GGA-PBEsol gives SrCaAlTaO6 (space group F-43m, no. 216) (remark: doubtful: two programs disagree under PBEsol) an ε_s of 113.4. PET-MAD-S 1.6 (machine-learned potential) gives ordered Ba0.5Ca0.5CuZn (space group P-3m1, no. 164) (lattice parameters set to BaCaAg2Zn2 values) (remark: without LO-TO splitting) an ω_max(Γ) of 189 1/cm. r²SCAN+rVV10 predicts that FeNiP (space group P-62m, no. 189) (+1.8% shear, axes [11-20] and [0001]) has a near-Fermi-level density of states (DOS, window half-width ≈ 0.2 eV) of 0.620 states/eV per atom, a spin polarization ratio near the Fermi energy of -38.22 %, a maximum local spin moment of 2.325 μB, a strain energy of 0.988 meV atom⁻¹ and a shearing stress (τ) of 1.654 GPa. r2SCAN meta-GGA gives ordered Cd0.25Hg0.5Zn0.25Te (space group P-4m2, no. 115) (-1% isotropic strain within the (110) plane) a strain energy of 0.959 meV atom⁻¹ and an average in-plane stress (tensile positive) of -0.462 GPa.